Calculated properties

W2VSi2Ge [Cmmm] (at the lattice parameters of Ti2VSi2Ge) was studied in HSE03, where its average DOS within approximately ±0.2 eV of the Fermi level equals 0.529 states/eV per atom.

Cd5HgS4Se2 [P-3m1] was studied in PET-OMAD-S (machine-learned potential), where its heat of formation equals -0.43 eV per atom.

Ni2CuIn [I4/mmm] was studied in r²SCAN, where its average DOS within approximately ±0.2 eV of the Fermi level equals 0.351 states/eV per atom, its average Fermi velocity equals 6.892 10⁵ m/s, its unscreened plasma energy averaged over polarisation directions equals 6.081 eV, its free-carrier plasma energy in the ab plane equals 5.206 eV, its c-axis unscreened plasma energy equals 7.532 eV and its (ρλ)_avg over directions equals 10.01 10⁻¹⁶ Ω m².

Within PET-OMat-S (machine-learned potential), MgTiCu2 [P4/mmm] (remark: without LO-TO splitting) is found to have a highest-frequency Γ mode without LO–TO splitting of 263 1/cm.